Crystal, Symmetry, System, Functional, Remark, Result
Sc2ZnAl(110), "Fm-3m, no. 225", 9.4 Å slab, PBEsol, doubtful, density of states within about 0.2 eV of the Fermi level 0.895 states/eV per atom
TaC, -, "(001) film, about 11 Å thick", PBE, -, density of states within about 0.2 eV of the Fermi level 0.353 states/eV per atom
L12 Ni3Fe, Pm-3m, "(111) surface, 4.1 Å film", revPBE, -, density of states within about 0.2 eV of the Fermi level 1.185 states/eV per atom; spin polarisation near the Fermi level -67.17 %; largest spin moment on one atom 2.923 μB
TiTaSi2(010), "Immm, no. 71", 4.5 Å slab, PBE, -, density of states within about 0.2 eV of the Fermi level 0.591 states/eV per atom
MgAlB4(100), "Immm, no. 71", 9.1 Å slab, r²SCAN, -, density of states within about 0.2 eV of the Fermi level 0.162 states/eV per atom
ZrNiAl(10-10), "P-62m, no. 189", 5.9 Å slab, PBEsol, -, density of states within about 0.2 eV of the Fermi level 0.925 states/eV per atom
niobium diboride, -, "thin film exposing the (11-20) face, thickness ≈ 9 Å", optB86b-vdW, -, density of states within about 0.2 eV of the Fermi level 0.315 states/eV per atom
MnNiAlSi(110), "F-43m, no. 216", 8.0 Å slab, PBEsol, -, density of states within about 0.2 eV of the Fermi level 0.419 states/eV per atom; spin polarisation near the Fermi level 1.85 %; largest spin moment on one atom 3.092 μB